otherwise H-covered Si(110), band of the bend of SiH bonded to three Si (6 modes per cell) at the reacting site before the step SiHCl3(g) → SiHCl2* + Cl* (at two bonded surface atoms (bare Si and bare Si)), 1.3 nm² cell; DFT-PBEsol (remark: not checked against measurements); infrared intensity I_⊥ (per cell, field perpendicular to the surface plane) 2.4 km/mol
rutile TiO₂ with 3 Ga substituting for Ti and 1 Ga interstitial per 12 formula units, lowest arrangement found, stress-free, space group P1, the ideal rutile cell's axes a ≤ b; DFT (LDA) (remark: not checked against measurements; the rutile cell can't hold a distortion that may lower it); lattice parameter a 4.550 Å; cell parameter along the b axis 4.668 Å; c 2.919 Å; volume per f.u. 30.99 Å3; largest absolute difference between a cell angle and 90° 0.1 deg
AlMe2Cl adsorbed on amorphous SiO2 with 4.1 Si-CH3 per nm², coverage 0.69 per nm², intact; RPBE-D3//r2SCAN+rVV10 (remark: not checked against measurements; one small patch, and a learned potential made the glass; counts from the monomer, though the vapour can be largely dimers); adsorption energy, negative when adsorption is favourable -0.84 eV
one adsorbed Rh atom at an A-type step (square, {100}-like step face) on Rh(111); RPBE (remark: the same calculation in r2SCAN+rVV10 missed its lab check on barriers); E_d on the upper terrace (hop mechanism) 0.150 eV; ledge diffusion barrier, hopping at the foot of the step 0.677 eV; activation energy for hopping down over the step edge, starting at the upper edge 0.606 eV; Ehrlich–Schwöbel barrier via hopping (saddle-point energy at the step minus that on the terrace) 0.425 eV; E_ex for descent of the step (from the upper edge) 0.423 eV; Ehrlich–Schwöbel barrier via atomic exchange (saddle-point energy at the step minus that on the terrace) 0.243 eV
MoRhP (space group Pnma), r2SCAN structure, axes b < a < c; r2SCAN + SOC; ⟨v_F⟩ 3.00 ×10⁵ m/s
one more CO adsorbate on a Ru(0001) slab preloaded with 7.9 CO per nm², 1.02 nm² cell; RPBE//rev-vdW-DF2 (remark: the same calculation in rev-vdW-DF2 missed its lab check on clean surfaces); surface binding energy of the adsorbate, E_b (negative if bound) -0.88 eV; adsorption energy relative to that on the clean surface (positive = destabilized) 0.77 eV
amorphous InGaZnO4 with 6.9 OH per nm², N atom (in C8H25N4Zr; bonded to H, 2 C and Zr) of reacted Zr(NMe2)4 (turned into C8H25N4Zr (with H from the slab, on Ga and O)), coverage 0.86 per nm²; HSE06 ΔSCF on r2SCAN+rVV10 geometries (remark: not checked against measurements; one small patch, and a learned potential made the glass; the surface is metastable, as it has a lower form; other products may be lower); ΔE_b(N 1s) vs. gas-phase Zr[N(CH3)2]4 (N bonded to 2 C and Zr) 2.07 eV
the reaction CH3CC* → CH2CC* + H* on Si-terminated hexagonal MoSi2(10-11); harmonic transition-state theory on rev-vdW-DF2 (remark: this method missed its lab check on barriers); log10 k_f(200 °C) in s⁻¹ -0.4; log10 k_f(300 °C) in s⁻¹ 2.0; log10 k_f(400 °C) in s⁻¹ 3.6; log₁₀(k_−1/s⁻¹), reverse step, per site with θ = 1 for each reacting adsorbate, T = 300 °C 6.7